Q: What does anisotropic Eliashberg theory in r²SCAN give for B2 PdBe (Pm-3m, #221) (spin-orbit: if heavy)?
A: The anisotropic Eliashberg Tc with the r2SCAN functional (incl. SOC correction, if any) is 1.0 K.

Task: estimate the DFT (r2SCAN) result for a (321)-oriented La2W2O9 surface (I213, #199) (remark: perhaps lowered by a distortion).
Answer: E_surf 0.9 J m-2

Task: estimate the DFT (r2SCAN) result for Si12C13P (I-4).
Answer: net magnetization 0.0 μB per atom

Task: estimate the DFT (r2SCAN) result for Hf2O3 (P-4m2, #115).
Answer: net magnetization 0.0 μB per atom

Task: estimate the r²SCAN+rVV10 result for Tl2PdAs4Se6S2 (P-1, #2).
Answer: atomic volume 26 A^3/atom

Q: What does r²SCAN, with independent particles give for Tc3O8 (P4/mmm, #123)?
A: The k_film(365 nm) is 1.57 and the optical constant n of the film at a wavelength of 365 nm is 2.44.

Q: What does DFT (r2SCAN) give for TaWSi4 (P4/mmm, #123)?
A: The theoretical Eg is 0.0 eV.

Task: estimate the perturbation theory (r²SCAN) result for BaCu2GeSe4 (P3121, #152).
Answer: ε∞ used in AMSET 8.7

Task: estimate the r²SCAN+rVV10 result for Sn2AsTe (R-3m, #166).
Answer: atomic volume 27 A^3/atom

Q: What does Boltzmann equation in r²SCAN+U give for Ba6Ni5O15 (R32, #155) (temperature: 300)?
A: The r2SCAN+U average phonon linewidth-to-frequency ratio at room temperature is 6.4 % and the coherence fraction κC/κL at room temperature (r2SCAN+U, BTE) is 22.90 %.

Q: What does hybrid DFT (HSE06) give for Mg6Ge2C3 (C2/m, #12)?
A: The theoretical smallest direct gap is 0.73 eV, the ρ is 2.67 g cm⁻³ and the energy relative to competing phases is 151 meV per atom.

Q: What does hybrid DFT (HSE06) give for BaSnGeSbAs (Pm)?
A: The net magnetization is 0.0 μB per atom.

Q: What does PBE0 give for HfSnO4 (Pmc21, #26)?
A: The high-frequency relative permittivity is 3.58, the minimum optical phonon frequency at q = 0 is 26 cm-1 and the maximum zone-center phonon frequency with LO-TO splitting is 776 cm-1.

Task: estimate the DFT (r2SCAN) result for BaSr3Eu2Mg2Si4O16 (P2/c).
Answer: E_f -3.2 eV per atom

Task: estimate the HSEsol result for CsScSnS4 (C2/m, #12) (remark: without LO-TO splitting).
Answer: highest phonon wavenumber at q = 0 (without LO–TO splitting) 361 cm-1

Q: What does r²SCAN+U give for NiGeO3 (C2/m)?
A: The atomic volume is 11 A^3/atom.

Q: What does hybrid DFT (HSE06) give for ScIn(PO4)2 (I-4m2) (temperature: 300)?
A: The lattice thermal conductivity along the most conductive direction at room temperature from the Boltzmann transport equation with HSE06 is 9.03 W/mK, the average lattice thermal conductivity without isotope scattering at room temperature from the Boltzmann transport equation using HSE06 is 7.77 W/mK, the four-phonon scattering rate normalized to the total rate for heat-carrying phonons at room temperature (BTE at the HSE06 level) is 6.1 %, the mean free path above which phonons carry half of the heat at room temperature (Boltzmann transport, HSE06) is 22.0 nm, the a-axis lattice thermal conductivity at room temperature (BTE, HSE06) is 7.11 W/mK and the κph,b (300 K, HSE06 BTE) is 7.11 W/mK.

Task: estimate the hybrid DFT (HSE06) result for Ge4S5 (Cmcm, #63).
Answer: theoretical smallest direct gap 1.84 eV and theoretical SOC-corrected band gap 1.80 eV

Task: estimate the a learned potential, on a structure that the potential relaxed and DFT didn't result for BaRh3AgP12 (R-3, #148).
Answer: MLIP-relaxed volume (no DFT relaxation) 16.17 A^3/atom, energy of formation ΔEf from a machine-learned interatomic potential at the geometry optimized with that potential rather than DFT -0.521 eV per atom and MLP-predicted formation energy with respect to competing phases for a structure relaxed by the MLP only, without DFT 128 meV per atom

Task: estimate the r²SCAN, for one domain at 0 K result for MgBe3GeN4 (P3m1, #156).
Answer: absolute value of the piezoelectric charge constant d33 along the c axis 3.0 pC/N

Task: estimate the hybrid DFT (HSE06) result for DyTa7O19 (P-6c2, #188) (remark: 4f levels left out).
Answer: theoretical Eg 4.8 eV

Task: estimate the DFT (r2SCAN) result for MgCo2O4 (P4122) (remark: without scattering by spins).
Answer: BTE-calculated LTC along the a axis at room temperature using r2SCAN 30.47 W/mK, phonon thermal conductivity along b at room temperature from r²SCAN Boltzmann transport calculations 30.47 W/mK, lattice contribution to the c-axis thermal conductivity at room temperature from Boltzmann transport theory at the r2SCAN level 32.13 W/mK, Tr(κL)/3 of the isotopically pure material at room temperature (BTE, r2SCAN functional) 31.27 W/mK and r2SCAN Boltzmann-transport lattice thermal conductivity κl along the best-conducting direction at room temperature 32.13 W/mK

Q: What does DFT (r2SCAN) give for TcMnB2 (I41md, #109)?
A: The net magnetization is 0.0 μB per atom.

As measured, BN (P63/mmc) has a thermal conductivity of 57 W/(m K) (hexagonal, ceramic, 298 K).
Task: estimate the Boltzmann equation in r²SCAN+rVV10 result for h-BN (P63/mmc, #194).
Answer: off-diagonal fraction κOD/κL at room temperature (BTE, r2SCAN) 0.00 %, max/min LTC anisotropy at room temperature (DFT-r2SCAN + BTE) 44.33, lowest principal lattice thermal conductivity at room temperature from the phonon Boltzmann equation with r2SCAN force constants 6.65 W/mK, average relative linewidth ⟨Γ/ω⟩ at room temperature from the r2SCAN phonon Boltzmann equation 0.50 % and average κ_lat (r2SCAN+vdW, 300 K) 198.6 W/mK

Task: estimate the DFT (r2SCAN) result for Tl2MgNiGaAl9F36 (P-1, #2) (remark: the magnetic order is undecided).
Answer: net magnetization 0.0 μB per atom

Task: estimate the vdW-DF3-opt2 result for Ca3SCl (P-3m1, #164).
Answer: atomic volume 30 A^3/atom

Task: estimate the HSE06, on the structure from r²SCAN+U result for Na2CuTiO4 (C2/m, #12).
Answer: high-frequency relative permittivity 4.06

Q: What does r²SCAN+U give for K2Ti4O9 (P21/m, #11)?
A: The BTE-calculated LTC along the a axis at room temperature using r2SCAN+U is 2.86 W/mK, the lattice thermal conductivity along the b axis at room temperature (BTE, r2SCAN+U) is 5.25 W/mK, the phonon thermal conductivity in the c direction at room temperature from the BTE with r2SCAN+U force constants is 1.34 W/mK, the lattice thermal conductivity along the most conductive direction at room temperature (BTE, r2SCAN+U) is 5.25 W/mK, the phonon mean free path at 50% cumulative lattice thermal conductivity at room temperature (BTE, r2SCAN+U) is 19.7 nm and the κl,avg (300 K, isotopically pure, BTE, r²SCAN+U) is 3.11 W/mK.

Q: What does phonons at Γ and the response to a field (r²SCAN) give for sulvanite-type Cu3TaSe4 (P-43m) (temperature: 900, bands: hse06, carriers: electrons, doping: 19)?
A: The static dielectric constant used in AMSET is 6.8 and the effective PO phonon energy ħω_PO is 31 meV.

Q: What does DFT (r2SCAN) give for AgHgBeInTe4 (I-4, #82)?
A: The atomic volume is 31 A^3/atom.

Task: estimate the PBEsol, with the gap widened to HSE06's result for B2AsP (Pna21, #33).
Answer: high-frequency dielectric constant with the band gap corrected to the HSE06 value 8.6 and static dielectric constant ε0 with a scissor correction to the HSE06 gap 8.7

Q: What does phonons alone in r²SCAN, at 300 K give for ScZrN2 (R-3m, #166) (spin-orbit: if heavy)?
A: The phonon-limited electrical resistivity at room temperature is 13.28 μΩ-cm and the electron MFP at room temperature (r²SCAN, incl. SOC correction if any) is 8.1 nm.